Simulation summary

CaEuBeO3 (C2/m, No. 12) was studied in DFT-r2SCAN, where its volume equals 13.0 Å³/atom.